{"formula": "cubic C", "sg": "Fd3̄m, #227", "xc": "PBE", "computed band gap Eg [eV]": 4.12, "experiment": "band gap = 5.47 eV (diamond II)"}
{"formula": "trigonal ordered Na₀.₅Li₀.₅Se₀.₅S₀.₅", "sg": "P3m1, #156", "xc": "PBE+D3(BJ)", "remark": "doubtful: it includes the strain energy of another functional's geometry", "mixing enthalpy with respect to P3m1 NaLiS₂ and P3m1 NaLiSe₂ [meV atom⁻¹]": 12.41}
{"formula": "rhombohedral CrCl3", "sg": "R-3", "case": "sheet, 1 layer", "xc": "PBE+D2", "electron affinity χ [eV]": 4.82}
{"formula": "trigonal Cu₂Al₃(101̄0) slab", "sg": "P3̄m1, #164", "case": "7.2 Å thick", "xc": "PBEsol", "density of states N(E) averaged over approximately EF ± 0.2 eV [states/eV per atom]": 0.398}